Si0.5Ge0.5(100)-(2×1), with one Cl on each dimer atom versus amorphous SiO2 with 4.1 OH per nm², initial uptake of Si2H6 with no inhibitor, precursor at 10 Pa
functional: transition-state theory on ωB97M-V//r2SCAN+rVV10 (no better than guessing on published processes)
remark: r2SCAN+rVV10 missed its lab check on sticking probabilities; first steps on ideal surfaces, not a film's selectivity; one patch of a glass that a learned potential made; the limits are for a further step that takes 1 s or no time; the slab has a lower form; this approach missed its lab check on selectivity; uptake on Cl-terminated SiGe may be too low
lower limit of log10 of the uptake-rate selectivity for Cl-terminated SiGe over SiO$_{2}$ at 400 °C: -4.3
lower limit of log10 of the uptake-rate selectivity for Cl-terminated SiGe over SiO$_{2}$ at 500 °C: -5.3
lower limit of log10 of the uptake-rate selectivity for Cl-terminated SiGe over SiO$_{2}$ at 600 °C: -6.1
upper limit of log10 uptake-rate selectivity for Cl-terminated SiGe over SiO$_{2}$ at 400 °C: 0.2
upper limit of log10 uptake-rate selectivity for Cl-terminated SiGe over SiO$_{2}$ at 500 °C: 0.3
upper limit of log10 uptake-rate selectivity for Cl-terminated SiGe over SiO$_{2}$ at 600 °C: 0.4